Calculated properties

Crystal	System	Method	Remark	⁷¹Ga quadrupole coupling constant (C_Q) [MHz]
amorphous form of InGaZnO4	Ga atom (bonded to 4 O; 3.77 Å from the defect) at interstitial H (charge -1; as H on metal; nearest metals Zn at 1.6 Å, In at 2.0 Å, Zn at 2.5 Å, Zn at 2.5 Å and Ga at 3.0 Å)	HSE06 on r2SCAN geometries	such values missed their lab check; a learned potential made the glass; usually not the lowest form at this charge	20.0